We ran r2SCAN meta-GGA on Ta substituting for Si in Pd₂Si (P-62m) (lowest-energy inequivalent site, rich limits bounded by the elemental phases or spontaneous vacancy formation, competing compounds not considered) (remark: not checked against measurements) and found that its solution energy (Pd-rich, Ta from bulk Ta) is -0.28 eV and its solution energy (Si-rich, Ta from bulk Ta) is 1.80 eV.
We ran PBEsol on rescaled r2SCAN geometries on a F interstitial defect in MoP (P-6m2) (ground-state configuration, F adjacent to 3 Mo and 6 P, for HF reacting to give dissolved F and free H₂) (remark: not checked against measurements) and found that its solution energy (without zero-point energy) is 3.93 eV and its solution energy (with zero-point energy from r2SCAN) is 3.90 eV.
We ran PBEsol on r2SCAN geometries on Y substituting for Si in WSi₂ (I4/mmm) (rich limits from the elemental reference phases or the onset of spontaneous vacancy formation, neglecting secondary compound phases) (remark: not checked against measurements; may not be converged with the cell's size) and found that its solution energy (W-rich, Y from bulk Y) is 2.87 eV and its solution energy (Si-rich, Y from bulk Y) is 3.54 eV.
When Sn substituting for Hf in HfB₂ (P6/mmm) is calculated with RPBE on r2SCAN geometries (remark: not checked against measurements; may not be converged with the cell's size), the solution energy (against bulk Sn and bulk Hf) is 6.87 eV.
When Sn substituting for Ti in Ti₂AlN (P6₃/mmc) is calculated with optB86b-vdW on r2SCAN geometries (remark: not checked against measurements), the solution energy (against bulk Sn and bulk Ti) is 3.92 eV.
We ran r2SCAN meta-GGA on Y substituting for Ti in RuTi (Pm-3m) (rich limits from the elemental reference phases or the onset of spontaneous vacancy formation, neglecting secondary compound phases) (remark: not checked against measurements) and found that its solution energy (Ru-rich, Y from bulk Y) is 0.25 eV and its solution energy (Ti-rich, Y from bulk Y) is 1.95 eV.
We ran HSE06 on r2SCAN geometries on an extra Co atom in amorphous TiSi2O6 (charge +2, Fermi level at mid-gap, mean over cells' lowest sites) (remark: not checked against measurements; a learned potential made the glass; the glass settled further in some cells) and found that its solution energy (against a free Co atom) is -4.34 eV.
When the V_C–O complex in VC (Fm-3m) (O adjacent to 6 V, relative to the defect-free crystal and gas-phase O₂, pure C as reservoir for the removed C) is calculated with PBEsol on rescaled r2SCAN geometries (remark: not checked against measurements; run without spin, though r2SCAN would give the crystal moments), the solution energy (without zero-point energy) is -3.20 eV and the solution energy (with zero-point energy from r2SCAN) is -3.19 eV.
We ran r2SCAN+rVV10 on r2SCAN geometries on a single In interstitial in densified amorphous SiO₂ (charge 0 e, most stable site in each amorphous cell, cell-averaged) (remark: not checked against measurements; the glass is a bond-switching model) and found that its solution energy (against bulk In) is 2.31 eV and its solution energy (against a free In atom) is -0.34 eV.
When Mg on Hf's site in HfN (Fm-3m) (rich limits set by the pure elements or spontaneous vacancies, ignoring other compounds) is calculated with PBEsol on r2SCAN geometries (remark: not checked against measurements), the solution energy (Hf-rich, Mg from bulk Mg) is 0.69 eV and the solution energy (N-rich, Mg from bulk Mg) is -1.20 eV.
When a Pd interstitial defect in NbN (P-6m2) is calculated with RPBE on r2SCAN geometries (remark: not checked against measurements), the solution energy (against bulk Pd) is 10.69 eV.
We ran PBEsol on rescaled r2SCAN geometries on the V_Ni–B complex in Ni₂Al₃ (P-3m1) (B adjacent to 8 Al and 3 Ni, including the cost of creating the vacancy, B₂H₆ as B source with H₂ as by-product, elemental reservoir for the removed Ni) (remark: not checked against measurements) and found that its solution energy (without zero-point energy) is 2.56 eV and its solution energy (with zero-point energy from r2SCAN) is 2.18 eV.
When an Os interstitial defect in ZrSi₂ (Cmcm) is calculated with PBEsol on r2SCAN geometries (remark: not checked against measurements), the solution energy (against bulk Os) is -0.02 eV.
When Li substituting for Ti in TiSi (Pnma) is calculated with RPBE on r2SCAN geometries (remark: not checked against measurements), the solution energy (against bulk Li and bulk Ti) is 1.92 eV.
We ran PBE0-D3(BJ) on r2SCAN+rVV10 geometries on one N2 molecule in amorphous SnO₂ network (deepest energy well in a single cell, centered 2.24 Å from the closest atom of the undisturbed matrix, with a closest contact of 2.39 Å between N and O) (remark: not checked against measurements; a learned potential made the glass; for the intact gas, which may also react with the glass) and found that its solution energy (from the free gas, negative if bound) is 1.05 eV.
We ran r2SCAN meta-GGA on Ga on Ta's site in Ta4N3 (I4/mmm) (vacancy-ordered rock-salt structure, the lowest of the inequivalent sites) (remark: not checked against measurements; the ideal crystal is unstable in this method) and found that its solution energy (against bulk Ga and bulk Ta) is 2.22 eV.
We ran PBEsol on r2SCAN geometries on an extra W atom in organosilicate glass (SiCOH) whose bridges are one-quarter CH₂ (charge state +1, EF at midgap, averaged over the lowest-energy site of each cell) (remark: not checked against measurements; the glass is a bond-switching model) and found that its solution energy (against bulk W) is 6.04 eV and its solution energy (against a free W atom) is -3.11 eV.
We ran DD-PBE0 on r2SCAN geometries on Mo_i in amorphous As₂Se₃ (charge state +2, EF at midgap, averaged over the lowest-energy site of each cell) (remark: not checked against measurements; a learned potential made the glass; the guest binds to a flaw of the glass in some cells) and found that its solution energy (against a free Mo atom) is -5.37 eV.
We ran RPBE on r2SCAN geometries on a Rh interstitial defect in Nb₂N (P-31m) (remark: not checked against measurements; a lower, disordered structure isn't counted) and found that its solution energy (against bulk Rh) is 5.14 eV.
When C bound to a monovacancy in Au (Fm-3m) (C coordinated by 5 Au, vacancy formation energy included, C from CH₄ releasing H₂) is calculated with r2SCAN+rVV10 on rescaled r2SCAN geometries (remark: not checked against measurements), the solution energy (without zero-point energy) is 5.94 eV and the solution energy (with zero-point energy from r2SCAN) is 5.36 eV.
We ran PBEsol on r2SCAN geometries on Au_i in amorphous TaN (relaxed from the largest voids, site-averaged) (remark: not checked against measurements; a learned potential made the glass; an estimate, as the glass settled further at some sites) and found that its solution energy (against bulk Au) is 0.65 eV.
We ran r2SCAN+rVV10 on r2SCAN geometries on an excess Ge atom dissolved in porous OSG (SiCOH) at two methyl groups per three Si (charge state +2, EF at midgap, averaged over the lowest-energy site of each cell) (remark: not checked against measurements; the glass is a bond-switching model) and found that its solution energy (against bulk Ge) is 4.72 eV and its solution energy (against a free Ge atom) is 0.66 eV.
We ran PBEsol on rescaled r2SCAN geometries on a Br interstitial defect in OsAl (Pm-3m) (ground-state configuration, Br adjacent to 2 Al and 4 Os, for HBr reacting to give dissolved Br and free H₂) (remark: not checked against measurements; the small cell strains the interstitial, raising its energy) and found that its solution energy (without zero-point energy) is 8.30 eV and its solution energy (with zero-point energy from r2SCAN) is 8.32 eV.
When Be substituting for Ti in TiSi₂ (Cmcm) is calculated with r2SCAN meta-GGA (remark: not checked against measurements), the solution energy (against bulk Be and bulk Ti) is 4.04 eV.
We ran RPBE on r2SCAN geometries on Cr substituting for Ti in Ti₂N (P4₂/mnm) (remark: not checked against measurements) and found that its solution energy (against bulk Cr and bulk Ti) is 1.50 eV.
When Ti substituting for Ta in TaB₂ (P6/mmm) is calculated with r2SCAN meta-GGA (remark: not checked against measurements; the ideal crystal is unstable in this method), the solution energy (against bulk Ti and bulk Ta) is -1.68 eV.
When Ga substituting for Al in ScAl (Pm-3m) (rich limits from the elemental reference phases or the onset of spontaneous vacancy formation, neglecting secondary compound phases) is calculated with RPBE on r2SCAN geometries (remark: not checked against measurements), the solution energy (Sc-rich, Ga from bulk Ga) is -1.08 eV and the solution energy (Al-rich, Ga from bulk Ga) is -0.22 eV.
When a B interstitial defect in Ta (Im-3m) (energetically favored site, boron surrounded by 6 Ta, supplied by B₂H₆ decomposition giving off H₂) is calculated with r2SCAN+rVV10 on rescaled r2SCAN geometries (remark: the same calculation in r2SCAN missed its lab check on heats of solution), the solution energy (without zero-point energy) is -0.02 eV and the solution energy (with zero-point energy from r2SCAN) is -0.34 eV.
When the V_Mo–Br complex in Mo₃Si (Pm-3n) (Br uptake from HBr with H₂ evolution, at a site bordered by 6 Mo and 3 Si, counting the cost of creating the vacancy by moving one Mo to its elemental phase) is calculated with PBEsol on rescaled r2SCAN geometries (remark: not checked against measurements), the solution energy (without zero-point energy) is 4.94 eV and the solution energy (with zero-point energy from r2SCAN) is 4.94 eV.
We ran HSE06 on r2SCAN geometries on an extra Hf atom in amorphous Si3N4 (charge +4, Fermi level at mid-gap, mean over cells' lowest sites) (remark: not checked against measurements; a learned potential made the glass; the guest binds to a flaw of the glass in some cells) and found that its solution energy (against a free Hf atom) is -4.35 eV.
When Ge_i in amorphous Zr₄₁Si₁₁N₄₈ (relaxed from the largest voids, site-averaged) is calculated with PBEsol on r2SCAN geometries (remark: not checked against measurements; a learned potential made the glass; an estimate, as the glass settled further at some sites), the solution energy (against bulk Ge) is -0.01 eV.
When Cr on Si's site in NbSi2 (P6222) (rich limits set by the pure elements or spontaneous vacancies, ignoring other compounds) is calculated with RPBE on r2SCAN geometries (remark: not checked against measurements), the solution energy (Nb-rich, Cr from bulk Cr) is 1.07 eV and the solution energy (Si-rich, Cr from bulk Cr) is 1.86 eV.